First-principles data

| compound | space group | case | method | remark | result |
|---|---|---|---|---|---|
| Cd2SnSiP4 | I-4 | B-for-Sn substitution (B(Sn)) | r²SCAN, against HSE06's band edges | - | defect's donor level, below the conduction-band bottom 1.62 eV; defect's acceptor level, above the valence-band top 0.34 eV; defect's deepest level, from the nearer band edge 0.34 eV |
| cubic BaZrO3 | - | interstitial Li (Li(i)) | a hydrogen-like model (on r²SCAN's band mass) | a hydrogen-like estimate | defect's donor level, below the conduction-band bottom 0.00 eV; defect's deepest level, from the nearer band edge 0.00 eV |
| zircon-type ScPO4 | I41/amd | interstitial Na | r²SCAN, against HSE06's band edges | - | defect's donor level, below the conduction-band bottom 0.96 eV; defect's deepest level, from the nearer band edge 0.96 eV |
| Bi2MoO6 | Aea2 | interstitial Se (Se(i)) | r²SCAN, against HSE06's band edges | - | defect's donor level, below the conduction-band bottom 1.18 eV |
| LaBiO3 | R3c | interstitial Zn (Zn(i)) | r²SCAN, against HSE06's band edges | - | defect's donor level, below the conduction-band bottom 2.00 eV; defect's acceptor level, above the valence-band top 3.00 eV; defect's deepest level, from the nearer band edge 2.00 eV |
| La4Bi2O9 | P1 | Ge-for-Bi substitution (Ge(Bi)) | r²SCAN, against HSE06's band edges | - | defect's donor level, below the conduction-band bottom 1.35 eV; defect's acceptor level, above the valence-band top 2.26 eV; defect's deepest level, from the nearer band edge 1.35 eV |
| ilmenite-type ZnTiO3 | R-3 | interstitial Co (Co(i)) | r²SCAN, against HSE06's band edges | - | defect's donor level, below the conduction-band bottom 0.69 eV; defect's deepest level, from the nearer band edge 2.29 eV |
| Cu2GaAlS4 | I-4 | interstitial Ni (Ni(i)) | r²SCAN, against HSE06's band edges | - | defect's donor level, below the conduction-band bottom 1.87 eV; defect's deepest level, from the nearer band edge 0.74 eV |